Formula & Symmetry & System & Theory & Remark & Formation energy [eV] \\
\hline
Al$_{3}$FeZr$_{2}$ & R$\bar{3}$m & neutral iron monovacancy (VFe), 24-atom supercell, referenced to the pure elements & r2SCAN & doubtful & 1.82 \\
Zr$_{4}$ScN & P$\bar{1}$ & neutral zirconium monovacancy (VZr) (14-fold site), 36-atom supercell, referenced to the pure elements & r²SCAN+SOC & doubtful: it includes the strain energy of another functional's geometry & 3.58 \\
AlB$_{2}$P$_{3}$ & P3m1 & neutral aluminum monovacancy (VAl) (site 1 of 2), 36-atom supercell, referenced to the pure elements & PBEsol & - & 0.57 \\
Ga$_{4}$In$_{3}$P$_{4}$As$_{3}$ & R3m & neutral phosphorus monovacancy (VP) (next to 3 Ga and 1 In), 42-atom supercell, referenced to the pure elements & PBEsol & doubtful & 2.75 \\
Cd$_{6}$SSe$_{3}$Te$_{2}$ & Cm & neutral tellurium monovacancy (VTe) (site 2 of 2), 24-atom supercell, referenced to the pure elements & PBEsol & - & 2.40 \\
Ga6PAs4Sb & Cm & neutral Ga vacancy (site 1 of 6), 36-atom cell, from the pure elements & PBEsol & - & 2.23 \\
Al$_{2}$Co$_{5}$Ir & Amm2 & neutral iridium monovacancy (VIr), 32-atom supercell, referenced to the pure elements & r2SCAN & doubtful: the cells may differ in a second way, such as a distortion that only some of them made, so their differences needn't come from the stated change & 1.69 \\
Pd$_{6}$PtRh & P4/mmm & neutral palladium monovacancy (VPd) (next to 8 Pd and 4 Pt), 32-atom supercell, referenced to the pure elements & r²SCAN+rVV10 & - & 1.47 \\